DFT results

Calculations on hexagonal SbVBi2I2 in P-6m2, hexagonal with PBE+D3(BJ) yield an energy of formation of 0.09 eV per atom.
Calculations on YGe2TaO6 in P4/mmm with MACE-MPA-0 (machine-learned potential) yield an energy of formation of -1.97 eV per atom.